Computed values

Compound & Space group & Case & Method & Frequency of the lowest Γ-point optical mode (negative values denote imaginary frequencies) [cm^-1] \\
\hline
Mg2CdZnSe4 & Cm & - & MACE-MPA-0 (machine-learned potential) & 39.51 \\
CdSiN$_2$ & R$\bar{3}$m & constrained to the CdCN$_2$ lattice & r2SCAN & -46.08 \\